Computed values

gaseous GaHFCl, name: chlorofluorohydridogallium
functional: CCSD(T)//ωB97X-D3(BJ)
remark: not checked against measurements
adiabatic ionization energy: 11.52 eV
AEA: 1.10 eV
vertical electron detachment energy of the anion: 2.33 eV

gaseous RuO2I, name: iododioxoruthenium
functional: ωB97M-V//ωB97X-D3(BJ)
remark: not checked against measurements; a ground state's spin is unsure
adiabatic ionization energy: 9.83 eV

gaseous BF(NH2)2, name: diaminofluoroborane
functional: PBE0-D3(BJ)//ωB97X-D3(BJ)
remark: not checked against measurements
adiabatic ionization energy: 9.42 eV

gaseous WF4(NHMe), name: tetrafluoro(methylamido)tungsten
functional: ωB97M-V//ωB97X-D3(BJ)
remark: not checked against measurements
adiabatic ionization energy: 8.32 eV

gaseous CH3SO2
functional: ωB97M-V//ωB97X-D3(BJ)
remark: not checked against measurements
adiabatic ionization energy: 8.74 eV

gaseous AlHFCl, name: chlorofluorohydridoaluminium
functional: r2SCAN-D4//ωB97X-D3(BJ)
adiabatic ionization energy: 11.17 eV

gaseous Rh(CO)(SMe2), name: carbonyl(dimethyl sulfide)rhodium
functional: ωB97M-V//ωB97X-D3(BJ)
remark: not checked against measurements; a ground state's spin is unsure
adiabatic ionization energy: 6.79 eV

gaseous AlMe(iBu), name: isobutyl(methyl)aluminium
functional: ωB97M-V//ωB97X-D3(BJ)
adiabatic ionization energy: 5.62 eV

gaseous SbO2, name: antimony dioxide
functional: CCSD(T)//ωB97X-D3(BJ)
remark: not checked against measurements; a ground state's spin is unsure
adiabatic ionization energy: 10.23 eV

gaseous SiFBr2, name: dibromofluorosilyl radical
functional: ωB97M-V//ωB97X-D3(BJ)
adiabatic ionization energy: 7.84 eV

gaseous GeF2Cl2, name: dichlorodifluorogermane
functional: B2GP-PLYP-D3(BJ)//ωB97X-D3(BJ)
remark: not checked against measurements
adiabatic ionization energy: 12.07 eV
EA_v: 0.30 eV
AEA: 1.81 eV
vertical electron detachment energy of the anion: 3.63 eV

gaseous [ZnBr2]2, name: zinc dibromide dimer
functional: B2GP-PLYP-D3(BJ)//ωB97X-D3(BJ)
remark: not checked against measurements
adiabatic ionization energy: 10.22 eV
EA_v: 0.72 eV
electron affinity (adiabatic, anion rearranged): 1.91 eV
VDE of the anion after isomerisation: 3.46 eV

gaseous InCl(NEtMe), name: chloro(ethylmethylamido)indium
functional: PBE0-D3(BJ)//ωB97X-D3(BJ)
remark: not checked against measurements; the ion is at best metastable
adiabatic ionisation energy to the rearranged cation: 7.06 eV

gaseous RuO2, name: ruthenium dioxide
functional: ωB97M-V//ωB97X-D3(BJ)
remark: not checked against measurements
adiabatic ionization energy: 10.07 eV
EA_v: 2.15 eV
AEA: 2.26 eV
vertical electron detachment energy of the anion: 2.33 eV

gaseous Se(NEtMe), name: (ethylmethylamido)selenium
functional: ωB97M-V//ωB97X-D3(BJ)
remark: not checked against measurements
adiabatic ionization energy: 7.62 eV

gaseous Pt(CO)2, name: dicarbonylplatinum
functional: r2SCAN-D4//ωB97X-D3(BJ)
adiabatic ionization energy: 9.30 eV

gaseous SiOF, name: fluorooxosilicon
functional: ωB97M-V//ωB97X-D3(BJ)
adiabatic ionization energy: 10.07 eV

gaseous RuCp, name: (cyclopentadienyl)ruthenium
functional: CCSD(T)//ωB97X-D3(BJ)
remark: not checked against measurements
adiabatic ionization energy: 5.65 eV
EA_v: 0.59 eV

gaseous GaCl3(PH3), name: trichloro(phosphine)gallium
functional: ωB97M-V//ωB97X-D3(BJ)
remark: not checked against measurements; DFT may falsely share the charge between the ion's pieces
IP_ad (cation is a complex of weakly interacting fragments): 9.78 eV

gaseous PH2Et, name: ethylphosphine
functional: CCSD(T)//ωB97X-D3(BJ)
remark: not checked against measurements
adiabatic ionization energy: 8.84 eV

gaseous C2F5Cl, name: chloropentafluoroethane
functional: r2SCAN-D4//ωB97X-D3(BJ)
adiabatic ionization energy: 11.44 eV

gaseous i-C4H10, name: isobutane
functional: r2SCAN-D4//ωB97X-D3(BJ)
adiabatic ionization energy: 9.93 eV

gaseous Cu(dmap), name: (1-dimethylamino-2-propoxo)copper
functional: B2GP-PLYP-D3(BJ)//ωB97X-D3(BJ)
remark: not checked against measurements
adiabatic ionization energy: 7.62 eV
EA_v: 0.13 eV
AEA: 0.35 eV
vertical electron detachment energy of the anion: 0.68 eV

gaseous CoH2Cl, name: chlorodihydridocobalt
functional: B2GP-PLYP-D3(BJ)//ωB97X-D3(BJ)
remark: not checked against measurements; a ground state's spin is unsure; a species has a lower, rearranged form
adiabatic ionisation energy to the rearranged cation: 7.14 eV
AEA: 3.01 eV

gaseous CHCCH
functional: ωB97M-V//ωB97X-D3(BJ)
remark: not checked against measurements
adiabatic ionization energy: 8.98 eV

gaseous Zn(OSiH3), name: (siloxo)zinc
functional: B2GP-PLYP-D3(BJ)//ωB97X-D3(BJ)
remark: not checked against measurements; the ion is at best metastable
adiabatic ionization energy: 8.72 eV

gaseous TiBr3, name: titanium tribromide
functional: r2SCAN-D4//ωB97X-D3(BJ)
remark: not checked against measurements
adiabatic ionization energy: 8.38 eV
EA_v: 1.67 eV
AEA: 2.03 eV
vertical electron detachment energy of the anion: 2.43 eV

gaseous BBrI2, name: bromodiiodoborane
functional: ωB97M-V//ωB97X-D3(BJ)
remark: not checked against measurements
adiabatic ionisation energy to the rearranged cation: 9.32 eV
EA_v: 0.73 eV
AEA: 1.11 eV
vertical electron detachment energy of the anion: 1.91 eV

gaseous Co(CO)(CNMe), name: carbonyl(methyl isocyanide)cobalt
functional: ωB97M-V//ωB97X-D3(BJ)
remark: not checked against measurements
adiabatic ionization energy: 5.62 eV

gaseous LaFCl, name: chlorofluorolanthanum
functional: ωB97M-V//ωB97X-D3(BJ)
remark: not checked against measurements
adiabatic ionization energy: 5.71 eV

gaseous TaCl4(OH2), name: aquatetrachlorotantalum
functional: ωB97M-V//ωB97X-D3(BJ)
remark: not checked against measurements
adiabatic ionization energy: 6.94 eV

gaseous TaCl4(PH3), name: tetrachloro(phosphine)tantalum
functional: ωB97M-V//ωB97X-D3(BJ)
remark: not checked against measurements
adiabatic ionization energy: 6.95 eV